DFT results

crystal; symmetry; theory; remark; mean altermagnetic splitting in HSE06 [eV]
orthorhombic FeLaO₃; -; a study of an altermagnet's splitting in HSE06 (with r2SCAN+U's k-mesh correction); -; 0.011
monoclinic OsCrCa₂O₆; P2₁/m; a study of an altermagnet's splitting in HSE06 (with r2SCAN's k-mesh correction); -; 0.025
orthorhombic MoPO₄; Cmcm; a test of r2SCAN+U's magnetic order (no splitting calculated); -; 0.000
Sr2OsO5; C2/c; a study of an altermagnet's splitting in HSE06 (with r2SCAN's k-mesh correction); from a coarse k-mesh; 0.045
CuCl2; P21/c; a test of r2SCAN's magnetic order (no splitting calculated); -; 0.000
cryolite-type NiNa₃F₆; -; a test of r2SCAN+U's magnetic order (no splitting calculated); -; 0.000
CsBa2Fe2F11; I4/mmm; a test of r2SCAN+U's magnetic order (no splitting calculated); -; 0.000
Li2Co2GeS5; C2; a study of an altermagnet's splitting in HSE06 (with PBEsol's k-mesh correction); -; 0.064